atomic H adsorbed on TiN(111), with a full layer of F in the places of the next N, coverage 1.08 per nm² by vdW-DF2 (remark: an idealized termination; a bond of the surface opens) => min. d(H–Ti), adsorbate H to surface Ti 1.79 Å
H2 adsorbed on bare Ti(0001), coverage 0.84 per nm², intact by vdW-DF2 (remark: at best metastable, as a reacted form is lower in r2SCAN+rVV10) => min. d(H–Ti), adsorbate H to surface Ti 2.13 Å